Computed values

Calculations on BeB2C2 [Pnnm] with PBEsol yield an average volume per atom of 7.3 Å³ per atom.
Calculations on Hf2SnS3Se3 [P3m1] with vdW-DF-C09 yield a calculated lowest direct band-gap energy E_dir of 1.131 eV.
Calculations on BN (boron nitride) [F-43m] (sheared by +0.75% between the [110] and [001] axes) with DD-r2SCANH yield a calculated band gap of 6.69 eV. Experiment gives unstrained BN (zincblende, F-43m) a band gap of 6.4 eV (300 K).
With HSE06, we obtain for Y3Rh2Ag [P4/mmm] (ε_biax = -1.5% in the (001) plane) a ⟨σ∥⟩ (tension positive) of -2.119 GPa.
With PBEsol, we obtain for CdHg3H4Br4 [P1] (remark: doubtful: the cell and its end members may not have kept one structure) a ΔE_mix vs. P1 HgHBr and P1 CdHBr of -15.58 meV/atom.
With optB88-vdW, we obtain for Cu2InGaSe4 [I-42m] an average volume per atom of 24.4 Å³ per atom.
Calculations on NiCu3Al2 [P-3m1] with EAM (force field) yield a lowest Γ-point phonon frequency excluding acoustic modes (imaginary reported as negative) of 39.03 cm-1.
With BEEF-vdW, we obtain for In2Bi2Se5 [P-3m1] (-4.5% biaxial strain in the (0001) plane) an average volume per atom of 28.5 Å³ per atom.
Calculations on NaBiS2 (sodium bismuth sulfide) [R3m] with PET-OMAD-S (machine-learned potential) yield an incompressibility of 40 GPa.
With r2SCAN, we obtain for Al4P2AsSb [Amm2] (ε_biax = -1.5% in the (001) plane) an a of 3.967 Å, a b of 7.940 Å, a unit-cell parameter c of 11.57 Å, a crystal density of 3.341 g/cm^3, a mean distance to the closest neighbouring atom of 2.417 Å and a minimum first-shell distance around P of 2.364 Å.
Calculations on RbAgO2 [Pmmm] (fixed KAgO2 cell) with vdW-DF-C09 yield a lowest Γ-point phonon frequency excluding acoustic modes (imaginary reported as negative) of 105.3 cm-1.
Calculations on Ti4ZnInN2 [P-6m2] with AM05 yield a density of states N(E) averaged over approximately EF ± 0.2 eV of 0.480 states/eV per atom.
With SevenNet-l3i5 (machine-learned potential), we obtain for InGaSb2 [R3m] (remark: without LO-TO splitting) a top zone-centre optical mode of 174 cm-1.
Calculations on zinc blende SiGe [F-43m] (+1.5% [110] uniaxial strain) with SevenNet-l3i5 (machine-learned potential) yield a strain energy per atom of 1.602 meV/atom and a σ_uniaxial (tensile > 0) of 1.560 GPa.
Calculations on BaEu4Na [P4/mmm] with r2SCAN yield a total magnetic moment per atom of 5.37 Bohr magnetons per atom.
Calculations on TaWV2C4 [P3m1] with SOGGA yield an average volume per atom of 9.9 Å³ per atom.
Calculations on wurtzite magnesium telluride [P63mc] with PBEsol yield a calculated lowest direct band-gap energy E_dir of 2.386 eV. In experiments on MgTe (P63mc), the band gap is 3.49 eV (β, wurtzite, direct).
Calculations on ZnAl5 [P-1] with MS-B86bl (remark: doubtful: the cells may differ in a second way, such as a distortion that only some of them made, so their differences needn't come from the stated change) yield a density of states N(E) averaged over approximately EF ± 0.2 eV of 0.360 states/eV per atom.
With rev-vdW-DF2, we obtain for Ti4ZrCu [P4/mmm] a density of states N(E) averaged over approximately EF ± 0.2 eV of 1.080 states/eV per atom.
With PBEsol, we obtain for MnFe2Pt [I4/mmm] (fixed MnFe2Ni cell) (remark: doubtful) a mean distance to the closest neighbouring atom of 2.443 Å and a mean bond length between the Pt site and its 12 nearest neighbours of 2.471 Å.
With r2SCAN, we obtain for SrLaIr [P3m1] an electrical resistivity at 300 K of 43.5 μΩ·cm.
With PBEsol, we obtain for Pt2PdZn4 [I4/mmm] a lowest Γ-point phonon frequency excluding acoustic modes (imaginary reported as negative) of 30.87 cm-1.
Calculations on AgNi2Si [I4/mcm] with PBEsol yield an average volume per atom of 12.4 Å³ per atom.
With PBEsol, we obtain for MgCd2Zn4O7 [Cm] (+1% biaxial strain in (001), no Poisson relaxation) (remark: without LO-TO splitting) a top zone-centre optical mode of 518 cm-1.
With LDA, we obtain for MgNiCu [Imma] (remark: doubtful: it includes the strain energy of another functional's geometry) an enthalpy of formation of -0.17 eV/atom.
With mBEEF, we obtain for MnFe2Al3 [Cmmm] a density of states N(E) averaged over approximately EF ± 0.4 eV of 0.556 states/eV per atom, a spin polarization near the Fermi level of -44.18 % and a highest spin magnetic moment among all atomic sites of 3.163 μ_B.
With r2SCAN, we obtain for Au2Zn [Cmc21] a λ of 0.451 and an electronic mean free path ℓ at room temperature of 11.75 nm.
Calculations on In4BAs4Sb [R3m] (under 3 GPa pressure) with HSE06 yield an average volume per atom of 25.6 Å³ per atom.
Calculations on AsTe [I4/mmm] with rVV10 yield a calculated band gap of 0.00 eV.
With HSE06, we obtain for AlB2N3 [Cm] a calculated band gap of 4.02 eV.
With SevenNet-l3i5 (machine-learned potential), we obtain for SrAu2Zn [R-3m] (fixed SrRh2Zn cell) a lowest Γ-point phonon frequency excluding acoustic modes (imaginary reported as negative) of 45.27 cm-1.
With r2SCAN0, we obtain for CsRbHfCl4Br2 [I-4m2] an average volume per atom of 32.0 Å³ per atom.